Computed values

* WRhCu₄ [F-43m, cubic]: PET-OMAD-S (machine-learned potential) mean atomic volume 12.1 Å^3/atom
* GaAlAsN [P3m1, trigonal]: r²SCAN theoretical density 4.653 g/cm^3, mean nearest-neighbour distance 2.059 angstrom, unit-cell edge length a 3.586 angstrom, lattice parameter c 5.948 angstrom, average nearest-neighbor distance at the 4-coordinate N site 2.076 angstrom
* Cu₂TeBr₆ [R-3, rhombohedral], +1.2% [1-100] uniaxial strain: HSE06+D3 mean nearest-neighbour distance 2.416 angstrom, d_min(Te–first shell) 2.723 angstrom, first-shell Te bond distance (max.) 2.729 angstrom
* TaRh3 [P63/mmc]: MACE-MPA-0 (machine-learned potential) formation enthalpy -0.57 eV atom⁻¹
* Ta₃Pd [Pm-3n, cubic]: rev-vdW-DF2 formation enthalpy -0.15 eV atom⁻¹
* Sc₄PAsSb₂ [P2/m, monoclinic]: PET-OMat-S (machine-learned potential) isotropic shear modulus μ (Hill approximation) 39.37 GPa, Young's modulus (Voigt–Reuss–Hill average) 100.8 GPa, Poisson's ratio (Voigt–Reuss–Hill average) 0.280, longitudinal wave velocity of the polycrystalline aggregate 5.130 km/s, speed of sound (shear waves, polycrystal) 2.836 km/s, Debye characteristic temperature from elastic data 333.5 K
* Pt3Au2 [P-3m1]: PBEsol density of states within about 0.2 eV of the Fermi energy 0.977 states/eV per atom, isotropic shear modulus μ (Hill approximation) 50.70 GPa, Young's modulus (Voigt–Reuss–Hill average) 142.0 GPa, C11 357.7 GPa, C12 197.9 GPa, C13 178.4 GPa
* Cs₂ThCl₄I₂ [C2/m, monoclinic]: r²SCAN mean atomic volume 40.1 Å^3/atom
* Ga₄PNAs₂ [Pm, monoclinic]: HSE06 mixing energy relative to Ga₂NAs and Ga₂PAs in the Pmc21 structure 58.49 meV per atom
* CsSrCO₃F [P-6m2, hexagonal]: RPA@r2SCAN formation enthalpy -2.60 eV atom⁻¹
* La₃CoSn [Pm-3m, cubic]: r²SCAN (remark: without LO-TO splitting) maximum zone-center phonon frequency (no LO-TO splitting) 122 cm^-1
* AgAl₃P₂Se₂ [P-4m2, tetragonal]: r²SCAN (remark: doubtful) harmonic mean of the directional hole effective masses 0.582 m₀